V<sub>3</sub>MoO<sub>6</sub> (#146), (11-20)-oriented surface | r2SCAN+rVV10 | surface energy σ: 1.86 J m-2
Cu2Ga2TeSe3 (C2) | r2SCAN meta-GGA | formation energy from the elements: -0.50 eV per atom
CuGePS (#160) | r2SCANh | calculated minimum direct band gap: 0.68 eV | calculated band-gap energy (incl. SOC): 0.59 eV | calculated density: 4.43 g/cc | formation energy with respect to competing phases: -17 meV atom⁻¹
MnCo<sub>3</sub>Si<sub>4</sub> (#146) | r2SCAN meta-GGA | calculated density: 6.62 g/cc | formation energy with respect to competing phases: 33 meV atom⁻¹ | E<sub>coh</sub>: 4.91 eV per atom | total DOS at the Fermi energy: 0.07 per eV per atom
HgCd<sub>2</sub>O<sub>3</sub> (#166) | r2SCAN meta-GGA | calculated density: 8.68 g/cc | formation energy with respect to competing phases: 7 meV atom⁻¹ | E<sub>coh</sub>: 2.83 eV per atom
chalcopyrite CuInTe<sub>2</sub> | r2SCAN+rVV10 | formation energy from the elements: -0.33 eV per atom; vs measured: formation enthalpy = -107.1 kJ/mol, or -0.2775 eV/atom
MnAsO<sub>4</sub> (#14) | r2SCAN+U (remark: without LO-TO splitting) | top zone-centre optical mode: 913 cm-1
Fe<sub>2</sub>Zn (#164) | r2SCAN+rVV10 | mean atomic volume: 11.9 Å3/atom
P2Se5 (P21/c), (010) surface | r2SCAN+rVV10 | ionization energy: 5.25 eV
dolomite-type BaTi(BO<sub>3</sub>)<sub>2</sub> | harmonic phonons in HSE06 (as a correction to r2SCAN's) | average phonon frequency (HSE06): 512 cm-1 | harmonic ZPVE at the HSE06 level: 95.3 meV atom⁻¹ | wavenumber of the softest cell-doubling phonon with the HSE06 hybrid functional (negative when imaginary): 49 cm-1 | HSE06 phonon cutoff frequency ω<sub>max</sub>: 1427 cm-1
Al8SbAs7 (F-43m) | Slack's formula on r2SCAN's elastic constants | κ<sub>lat</sub> at room temperature from Slack's equation: 6.5 W/mK
ZnBeTe<sub>2</sub> (#122) | r2SCAN meta-GGA | calculated density: 5.37 g/cc | formation energy with respect to competing phases: 7 meV atom⁻¹ | E<sub>coh</sub>: 2.96 eV per atom
Sr<sub>2</sub>Ni (#12) | r2SCAN+rVV10 | mean atomic volume: 36.6 Å3/atom
monoclinic Li2ZrO3 (C2/c), (131) surface | r2SCAN meta-GGA | surface energy σ: 0.98 J m-2
Ga<sub>3</sub>AlN<sub>4</sub> (#156) | r2SCAN meta-GGA | formation energy from the elements: -0.89 eV per atom
Ba3Ge2P4 (P21/c) | HSE06 with spin-orbit coupling where it matters, over all directions | electron effective mass: 0.81 m0